{"compound": "intermetallic Hf₃ReRh₂", "space_group": "P4/mmm", "method": "Meep, on r²SCAN", "dense-line contrast of the mask [%]": 93.2, "two-pitch best-focus delta of the mask [nm]": 7.3}
{"compound": "magnesium manganese iridium oxide Mg₂MnIrO₆", "space_group": "R3", "method": "r2SCAN", "bulk modulus K [GPa]": 202}
{"compound": "scandium tantalum oxide ScTaO₄", "space_group": "I4₁md", "method": "r2SCAN", "remark": "without LO-TO splitting", "maximum zone-center phonon frequency (no LO-TO splitting) [cm⁻¹]": 846}
{"compound": "CuTiO3", "space_group": "P-1", "method": "HSE06, on the structure from r²SCAN+U, of the electrons alone, at long wavelengths", "refractive index": 2.282, "birefringence magnitude": 0.279}
{"compound": "Cu₂Nd₁₄P₆S₇", "space_group": "R3̄m", "method": "r2SCAN", "reflectance difference between polarizations at 633 nm [points]": 1, "avg. imaginary dielectric constant from band-to-band transitions (800–2500 nm)": 8.6, "average 700–1350 nm optical absorption per particle volume for a small spherical nanoparticle in water [μm² per μm³]": 25.9, "average 400–700 nm optical absorption per particle volume for a small spherical nanoparticle in water [μm² per μm³]": 13.0}
{"compound": "copper scandium telluride CuSc₂Te₄", "space_group": "Fd3̄m", "method": "r2SCAN", "bulk modulus K [GPa]": 54}
{"compound": "bismuth scandium chloride BiScCl₆", "space_group": "C2", "method": "r2SCAN", "V/N [Å^3/atom]": 30.4}
{"compound": "AuVO3", "space_group": "Imma", "system": "(112) surface", "method": "r2SCAN", "E_surf [J m⁻²]": 0.33}
{"compound": "Dy₂GeSe", "space_group": "C2/c", "method": "r2SCAN", "bulk resistivity at room temperature [μΩ·cm]": 34.7}
{"compound": "BeGeN₂", "space_group": "Pmc2₁", "system": "carriers: holes", "method": "full matrix elements in PBEsol, on HSE06's bands", "full-matrix-element hole mobility [cm2/V·s]": 140}
{"compound": "barium tantalum oxide BaTaO₃", "space_group": "Pm3̄m", "method": "r²SCAN+rVV10", "current spin polarization P (majority minus minority) [%]": 0.00, "square root of the Fermi-surface average of v_F² [10⁵ m/s]": 7.45, "min. plasma freq. over all directions [eV]": 4.94, "ρ0λ [10⁻¹⁶ Ω m²]": 15.0, "best-axis resistivity scaling figure of merit ρ0 × λ [10⁻¹⁶ Ω m²]": 15.0, "ρλ figure of merit along the least favorable axis [10⁻¹⁶ Ω m²]": 15.0}
{"compound": "Mn₇FeO₁₈N", "space_group": "P1", "method": "r²SCAN+U", "V/N [Å^3/atom]": 10.3}